At the GGA-PBEsol level, the band of the symmetric C-H stretch of CH2 bonded to C and Si (mixed with the symmetric C-H stretch of CH2 bonded to two C; one mode per cell) at the reacting site after the step Si-H* + Si(nPr)Cl3 → Si-Si(nPr)Cl2* + HCl on Si(100)-(2×1):H with one H bonded to each Si of every dimer (lateral cell size 1.2 nm²) (remark: the product may have lower forms) shows a harmonic frequency of 2930 cm-1.

At the r2SCAN+rVV10 level, the band of the C-O stretch of CO bonded to Mo (the lower in wavenumber of 2 such; 4 modes per cell) at the reacting site after the step Mo(CO)6 → Mo(CO)5* + CO on α-cristobalite SiO2(101) with 4.9 single silanols per nm² (1.6 nm² cell) (remark: such values missed their lab check in r2SCAN+rVV10; the product may have lower forms) shows an intensity-weighted band centre (harmonic) of 1995 cm-1 and a harmonic band position after H → D exchange of 1995 cm-1.